DFT results

Calculations on BaSrCdB2O6 in Cm, no. 8 with DFT (PBEsol) yield an elastic Debye temperature of 377.6 K. With PET-OMAD-S (machine-learned potential), we obtain for CaZn3O4 in P-43m, no. 215 a longitudinal speed of sound in a polycrystal of 5.758 km/s, a transverse speed of sound in a polycrystal of 2.415 km/s and an elastic Debye temperature of 346.5 K. Calculations on Pt3Zn in Cmmm, no. 65 with DFT-LDA yield a density of states within about 0.2 eV of the Fermi level of 0.703 states/eV per atom and a mean Fermi velocity of 5.171 10⁵ m/s. With DFT (PBEsol), we obtain for Mg2Zn3S5 in R3m, no. 160 ([1-100]–[11-20] shear strain: +3.38%) a theoretical band gap of 2.21 eV. With DFT (PBEsol), we obtain for PdPtH6 in R-3, no. 148 (-1.6% equibiaxial strain in (10-10)) a density of states within about 0.2 eV of the Fermi level of 0.136 states/eV per atom, an energy relative to the unstrained cell of 0.570 meV/atom and a mean in-plane stress, positive in tension of -1.021 GPa. Calculations on Rb5CuO2Te in P4/mmm, no. 123 with WC (remark: doubtful) yield a hole mass (harmonic mean over directions) of 2.733 m_e. With DFT (PBEsol), we obtain for YTiZr in P3m1, no. 156 a density of 5.573 g/cm³, a mean distance to the nearest neighbour of 3.019 Å, a lattice constant a of 3.179 Å, a lattice constant c of 7.762 Å and a mean distance from the Ti site to its 12 nearest neighbours of 3.122 Å. With HSE06 hybrid DFT, we obtain for CsVOBrCl3 in P1, no. 1 a formation energy of -1.67 eV per atom. With PET-MAD-S 1.6 (machine-learned potential), we obtain for scheelite SrWO4 in I41/a (+0.8% uniaxial strain along [110]) an energy relative to the unstrained cell of 0.285 meV/atom and a uniaxial stress, positive in tension of 0.785 GPa. With SG4, we obtain for MoNi3 in Pmmm, no. 47 (remark: without LO-TO splitting) a highest zone-center phonon frequency of 272 cm⁻¹. Calculations on CaScCu2Si2 in P-3m1, no. 164 with r2SCAN meta-GGA yield a theoretical band gap of 0.00 eV. Calculations on NaAg3Cl3Br in P4/mmm, no. 123 with DFT (PBEsol) yield a static dielectric constant of 13.7. With PET-MAD-S 1.6 (machine-learned potential), we obtain for BaRh3B2 in P6/mmm, no. 191 a lowest optical phonon at the zone centre (negative if imaginary) of 79.61 cm⁻¹. With rigid-ion Morse (force field), we obtain for Li2CaTiO4 in I-42m, no. 121 a lowest optical phonon at the zone centre (negative if imaginary) of 177.0 cm⁻¹. With r2SCAN meta-GGA, we obtain for AuPd2Al4 in Cmmm, no. 65 a density of states within about 0.2 eV of the Fermi level of 0.263 states/eV per atom. With PET-OMat-S (machine-learned potential), we obtain for manganese aluminum boride MAB phase (uniaxially strained by +1% along [100]) a lowest optical phonon at the zone centre (negative if imaginary) of 217.8 cm⁻¹.